[WC] tetragonal HgMgS2 [#115]: theoretical band gap = 1.1 eV
[revPBE] Li2WO4 [Fd-3m], +1.2% biaxial strain in the (001) plane: theoretical band gap = 4.7 eV; vs observed: unstrained Li2WO4 (R-3): optical gap = 4.1 eV (direct allowed Tauc fit, UV-Vis Kubelka-Munk Tauc plot)